Simulation summary

The (100) surface of ScAu3 in Pmmn (9.6 Å film) was studied in TASK, where its work function equals 4.01 eV.